Calculated properties

Formula, Case, Theory, Remark, Result
bromellite (beryllium monoxide), "nitrogen at an interstitial site, -1 charge state, 1 × 10²⁰ defects per cm³, excluding scattering by free carriers, isotropic average", HSE06 (partly with r²SCAN force constants) + T-matrix and Boltzmann transport, the same calculation in r2SCAN missed its lab check on dopants that give free carriers; the defect's scattering is probably a little low, "lattice thermal conductivity at 300 K (with only the defect's force-constant change, as if it had no mass) 168 W/(m K)"
bare Ru(0001) surface, "ordered monolayer of the phosphonic acid C18H39O3P (R-PO(OH)2 → RPO3* + H2, R = octadecyl), molecular coverage 3.17 nm⁻², 1 per periodic cell", r²SCAN+rVV10 on rev-vdW-DF2 geometries, this kind of calculation missed its lab check; such changes were mostly too negative, change in work function on coating -0.96 eV